DFT-r2SCAN gives monoclinic RbO3Cl (space group P21/m, no. 11) a computed E_g^dir of 6.093 eV.